With r²SCAN0, we obtain for SrPb5Se6 (C2/m) a calculated minimum direct energy gap of 2.205 eV.